According to HSE, BiTlF6 (space group R-3, #148) has a theoretical direct band gap of 3.12 eV.
At the r²SCAN level, Tc2NbAs (space group Fm-3m, #225) shows a D_calc of 10.16 g cm⁻³, a signed distance to the hull of all other phases (positive above) of 171 meV per atom, a cohesive energy (E_coh) of 5.67 eV atom⁻¹ and a DOS at the Fermi level of 0.19 per eV per atom.
According to r²SCAN, a (110)-oriented Rh2Ba surface (space group P4_332, #212) has an electron work function of 2.44 eV.
According to VASP (PBE, initial state), the Si–CH2–Si(O) dimer functionalized with HO– (left) and –CH3 (right) at +1.5% applied strain has a Si 2p core-level shift of the left atom of 0.10 eV and a right-atom Si 2p core level shift of 0.16 eV.
According to r2SCAN+U, at the ground state's structure, AlNaK4S4 (space group I222, #23) has a Eu²⁺ 5d level depth below the CBM (est.) of 0.84 eV.
According to r2SCAN+rVV10, a (210) slab of actinium nitride (AcN) (space group Fm-3m, #225) has a specific surface energy of 0.94 J/m2.
At the GGA-PBE level, a (111)-oriented Hf2ScLiGe2 surface (space group P-4m2, #115) shows a specific surface energy of 1.20 J/m2.
According to DD-r2SCANH with spin-orbit coupling, ceria (CeO2) (space group Fm-3m) has a theoretical band gap E_g of 3.48 eV. Experimentally, it has a band gap of 3.2 eV (approximate value).